Within PET-MAD corrected by r²SCAN, by classical dynamics, La₁₀Bi₈O₂₇ [P1, No. 1] (element: O, temperature: 1200, vacancies: 2) (remark: from a line fitted to a curved Arrhenius plot) is found to have an Ea for O diffusion (2% O-site vacancies, DFT-corrected MLIP-MD) of 0.79 eV.
Within PET-MAD corrected by r²SCAN+U, by classical dynamics, La₁₀Zn₆O₂₁ [Pm, No. 6] is found to have an Ea for O diffusion (2% O-site vacancies, DFT-corrected MLIP-MD) of 0.69 eV, a log₁₀ D*(O) (value or upper bound, 1200 K, 2% O vacancies, MD with a DFT-corrected MLIP) of -5.66 cm²/s and a log O-ion conductivity (or upper bound) at 1200 K with 2% O vacancies of 0.00 log₁₀ of S/cm.
RbYTi₂O₆ [P4/mmm, No. 123] (element: O, temperature: 1200, vacancies: 2) was studied in PET-MAD corrected by r²SCAN, by classical dynamics (remark: from a line fitted to a curved Arrhenius plot), where its Ea for O diffusion (2% O-site vacancies, DFT-corrected MLIP-MD) equals 0.71 eV.
Within PET-OMat corrected by r²SCAN+U, by classical dynamics, calcium copper titanate [Im-3, No. 204] is found to have an Ea for O diffusion (2% O-site vacancies, DFT-corrected MLIP-MD) of 0.84 eV, a log₁₀ D*(O) (value or upper bound, 1200 K, 2% O vacancies, MD with a DFT-corrected MLIP) of -7.31 cm²/s and a log O-ion conductivity (or upper bound) at 1200 K with 2% O vacancies of -1.66 log₁₀ of S/cm.
Within PET-MAD corrected by r²SCAN+U, by classical dynamics, Ac₂Zn₂O₅ [Pnma, No. 62] (element: O, temperature: 1200, vacancies: 2) (remark: from a line fitted to a curved Arrhenius plot) is found to have an Ea for O diffusion (2% O-site vacancies, DFT-corrected MLIP-MD) of 1.07 eV.
Within PET-OMat corrected by r²SCAN+U, by classical dynamics, BaTi₄O₆ [P4/mmm, No. 123] is found to have an Ea for O diffusion (2% O-site vacancies, DFT-corrected MLIP-MD) of 0.98 eV, a log₁₀ D*(O) (value or upper bound, 1200 K, 2% O vacancies, MD with a DFT-corrected MLIP) of -7.65 cm²/s and a log O-ion conductivity (or upper bound) at 1200 K with 2% O vacancies of -1.94 log₁₀ of S/cm.